When a native nitrogen interstitial paired with a boron substitutional on gallium in hexagonal gallium mononitride (Cs geometry, charge q = +2) is calculated with RPBE at r2SCAN's lattice, the mean distance from N to 2 N neighbours (for the defect's N) is 1.402 Å and the mean distance from B to 3 N neighbours (for the defect's B) is 1.462 Å.